First-principles data

| Formula | Space group | Theory | Electronic DOS in a window of about ±0.2 eV centered on the Fermi energy [states/eV per atom] |
|---|---|---|---|
| TiNiCu2 | P4/nmm | SCAN | 0.437 |